DFT results

Q: What does PBE0-D3(BJ)//ωB97X-D3(BJ) give for the reaction CaI2(g) + e⁻ → CaI(g) + I⁻(g) (remark: not checked against measurements)?
A: The minimum energy thermochemically required for the reaction at 0 K is 0.67 eV.

Task: estimate the B2GP-PLYP-D3(BJ)//ωB97X-D3(BJ) result for the gas-phase dissociative electron attachment e⁻ + (SiMeCl2)2 → CH3SiCl2SiCl2CH2⁻ + H (parent molecule: 1,1,2,2-tetrachloro-1,2-dimethyldisilane) (remark: not checked against measurements).
Answer: minimum energy thermochemically required for the reaction at 0 K 2.03 eV

Q: What does r²SCAN-D4//ωB97X-D3(BJ) give for the electron-induced dipolar dissociation of gaseous ZrF4 into F⁻ and ZrF3⁺ (remark: not checked against measurements)?
A: The minimum energy thermochemically required for the reaction at 0 K is 11.28 eV.

Task: estimate the r²SCAN-D4//ωB97X-D3(BJ) result for the reaction SiCl2(NH2)2(g) + e⁻ → SiCl2(NH2)(g) + NH2⁺(g) + 2e⁻ (remark: not checked against measurements).
Answer: minimum energy thermochemically required for the reaction at 0 K 15.52 eV